First-principles data

TiSTe (P3m1), freestanding sheet, 2 layers; r2SCAN+D3(BJ); energy of cleavage 0.4 J/m²
Ge₂SSe (P2₁/m), freestanding sheet, 2 layers; LDA; energy of cleavage 0.6 J/m²
WMoSe₄ (Pmma), freestanding sheet, 2 layers; SevenNet-0+D3(BJ) (machine-learned potential); energy of cleavage 0.6 J/m²
tetradymite-type Bi₂Se₂Te, freestanding sheet, 2 layers; PBE+D3(BJ); energy of cleavage 0.4 J/m²
Sb3GaSe2Te4 (Cm), sheet, 1 layer; PBE+D3(BJ); energy of cleavage 0.4 J/m²
Bi₂Sb₄Te₉ (C2/m), freestanding sheet, 2 layers; PBE+D3(BJ); energy of cleavage 0.5 J/m²
InGaS₂ (R3m), freestanding sheet, 2 layers; SevenNet-l3i5+D3(BJ) (machine-learned potential); energy of cleavage 0.3 J/m²
Hf2N2ClBr (R3m), sheet, 3 layers; PET-OMat-S+D3(BJ) (machine-learned potential); energy of cleavage 0.3 J/m²